crystal; symmetry; system; functional; distance from the Co atom to its nearest neighbour, O (charge +3) [Å]; distance from the Co atom to its nearest neighbour, O (charge +2) [Å]; distance from the Co atom to its nearest neighbour, O (charge +1) [Å]; distance from the Co atom to its nearest neighbour, O (charge -1) [Å]
Dy2O3; Ia-3; interstitial Co; HSE06; 2.00; 1.93; 2.25; 1.83